Computed values

Formula; Case; Theory; Remark; Segregation energy, E_seg = E(segregated) − E(most stable site in bulk Mo) [eV]
interstitial carbon impurity at an asymmetric coincidence boundary (Σ33, 33.6°) with (2̄ 1̄3 5)/(3̄ 3̄ 2) planes in bcc molybdenum; site no. 72 of 76 in order of increasing energy from a machine-learning potential, 0.72 solutes per nm²; PBEsol; not checked against measurements; 0.04